In the lab, MgO (rocksalt, Fm-3m) shows an electron affinity of 0.85 eV (300 K). When a (001)-oriented surface of MgO (Fm-3m) (4.3-Å-thick slab) is calculated with PBE+D3, the electron affinity is 1.89 eV.
When the (100) surface of W3Mo2 (C2/m) (3.5 Å film) is calculated with PET-OMAD-S (machine-learned potential), the surface energy is 3.49 J/m2.